Within r²SCAN, Au2Ge2Bi (space group I4/mmm) is found to have an absorption of a small sphere in water (400 to 700 nm) of 9.0 μm²/μm³ and an absorption of a small sphere in water (700 to 1350 nm) of 2.6 μm²/μm³. AcAgCr2O8 (space group P-3m1) was studied in HSE, where its calculated band gap equals 3.07 eV. Within r²SCAN, La2CdIn5 (space group I4/mmm) is found to have a mean Bader charge (La) of 1.23 e, a mean Bader charge (Cd) of -0.34 e and a mean Bader charge (In) of -0.42 e. K3YF6 (space group P21/c) was studied in HSE, where its calculated band gap equals 8.74 eV. Nb4AlC2 (space group Cmcm) was studied in r²SCAN, where its permittivity at 633 nm (ε1) equals 3.8 and its permittivity at 633 nm (ε2) equals 22. C4H2O4N2 (space group P21/c) was studied in r2SCAN+rVV10 shifted to the HSE06 gap, where its onset of direct absorption at 1 per μm equals 3.94 eV, its calculated onset above band gap equals 0.16 eV, its onset of direct absorption at 10 per μm equals 4.51 eV, its direct absorption at 589 nm equals 0.00 per μm and its efficiency of an ideal solar cell 0.5 μm thick by direct absorption equals 0.1 %. Y2RhPd3Ga4 (space group P-4m2) was studied in r²SCAN, where its width of hyperbolic range equals 0.00 eV and its mean interband ε2 from 800 to 2500 nm equals 36. ThAu2Ge2 (space group I4/mmm) was studied in r²SCAN, where its nearest neighbours (Ge–Ge) equals 2.41 Å, its nearest neighbours (Au–Ge) equals 2.62 Å and its nearest neighbours (Th–Ge) equals 3.37 Å. Within r2SCAN+U, BaMnFeF7 (space group C2/c) is found to have a shear modulus of 26.0 GPa, a Young's modulus of 69.1 GPa, a Poisson ratio of 0.33, a density of 4.68 g/cm³, a hydrostatic bulk modulus of 67.6 GPa and a universal anisotropy index of 0.52. LaRh2B2 (space group Fddd) was studied in r²SCAN, where its mean interband ε2 from 800 to 2500 nm equals 20. Within r2SCAN+rVV10, RbCuIrCl6 (space group C2) is found to have a formation energy of -1.10 eV per atom. W2TeSeS2 (space group P3m1) was studied in r2SCAN+rVV10 shifted to the HSE06 gap, where its refractive index at 589 nm (across c) equals 4.34 and its refractive index at 589 nm (along c) equals 3.44.